Calculated properties

r²SCAN run on TlGdTi2O6 (space group Pmn21) (remark: the magnetic order is undecided) finished: maximum local magnetic moment = 6.89 μ_B, magnetic polarization J = 0.68 T, energy of the lowest non-ferromagnetic order relative to the ferromagnetic state = 0.0 meV per magnetic atom